Simulation summary

Crystal, Space group, System, Theory, Result
LaPd₄Sn₂, "P4₂/mnm, #136", "(001) facet, thickness t = 4.2 Å", DFT-r2SCAN, avg. NN distance rNN 2.666 Å; film thickness t from the outermost nuclear positions 3.153 Å; min. internuclear distance 2.619 Å
AsNbNi, "Pnma, #62", "(100) facet, thickness t = 6.2 Å", DFT-r2SCAN, avg. NN distance rNN 2.406 Å; film thickness t from the outermost nuclear positions 5.828 Å; min. internuclear distance 2.253 Å
Ga₂SSe, "Pm, #6", "free-standing 2D crystal, 2 layers thick", r²SCAN+D3(BJ), avg. NN distance rNN 2.362 Å; thickness between the outermost atoms 12.75 Å; average layer-to-layer distance 7.931 Å
Ag₂AuLa₆, "P-3m1, #164", "(10-10) facet, thickness t = 9.4 Å", DFT-PBEsol, avg. NN distance rNN 3.095 Å; film thickness t from the outermost nuclear positions 8.409 Å; min. internuclear distance 3.014 Å
Pd3Cu, -, "(0001) film, about 9 Å thick, with Au for the outermost Cu", DFT-PBEsol, avg. NN distance rNN 2.670 Å; thickness between the outermost atoms 7.017 Å; dNN between a substituted site and the rest of the film 2.687 Å
CrN₃TiZr, "I4mm, #107", "(110) facet, thickness t = 8.7 Å", DFT-r2SCAN, avg. NN distance rNN 2.041 Å; film thickness t from the outermost nuclear positions 6.738 Å; min. internuclear distance 1.941 Å
Ag₂GeHgS₃Te, "Cm, #8", "(010) facet, thickness t = 12.0 Å", DFT-HSE06, avg. NN distance rNN 2.385 Å; film thickness t from the outermost nuclear positions 11.82 Å; min. internuclear distance 2.159 Å
Au₄Cu₂Zn₃, -, "film with its surfaces parallel to the (001) planes, roughly 12 angstroms thick, using the ordered phase's crystallographic axes, outermost gold atoms replaced by palladium", DFT-PBEsol, avg. NN distance rNN 2.577 Å; thickness between the outermost atoms 9.380 Å; dNN between a substituted site and the rest of the film 2.516 Å
CSScY, "P6₃mc, #186", "(11-20) facet, thickness t = 8.9 Å", DFT-HSE06, avg. NN distance rNN 2.319 Å; film thickness t from the outermost nuclear positions 7.968 Å; min. internuclear distance 2.140 Å
Ag₂GeHgS₂Te₂, "Fmm2, #42", "(110) facet, thickness t = 9.0 Å", DFT-PBEsol, avg. NN distance rNN 2.429 Å; film thickness t from the outermost nuclear positions 9.793 Å; min. internuclear distance 2.213 Å
As₂Pd₈Sn, "P-1, #2", "(100) facet, thickness t = 8.9 Å", DFT-r2SCAN, avg. NN distance rNN 2.493 Å; film thickness t from the outermost nuclear positions 7.841 Å; min. internuclear distance 2.406 Å
ScAl5N6, P31m, "(10-10) surface, 9.6 Å film", DFT-HSE06, avg. NN distance rNN 1.850 Å; film thickness t from the outermost nuclear positions 8.239 Å; min. internuclear distance 1.772 Å
CoRh, -, "film with its surfaces parallel to the (110) planes, ≈9-Å-thick layer, film plane {100} in the underlying cubic frame, outermost Co exchanged for Nb", DFT-PBEsol, avg. NN distance rNN 2.555 Å; thickness between the outermost atoms 7.651 Å; dNN between a substituted site and the rest of the film 2.555 Å
Al₂CoTi, "R3m, #160", "(11-20) facet, thickness t = 4.3 Å", DFT-r2SCAN, avg. NN distance rNN 2.405 Å; film thickness t from the outermost nuclear positions 3.164 Å; min. internuclear distance 2.230 Å
Cd₃MgSTe₃, "R3m, #160", "(11-20) facet, thickness t = 6.7 Å", DFT-HSE06, avg. NN distance rNN 2.667 Å; film thickness t from the outermost nuclear positions 5.032 Å; min. internuclear distance 2.467 Å
RbEuS2, R-3m, "(11-20) surface, 8.3 Å film", DFT-PBEsol, avg. NN distance rNN 2.831 Å; film thickness t from the outermost nuclear positions 6.501 Å; min. internuclear distance 2.648 Å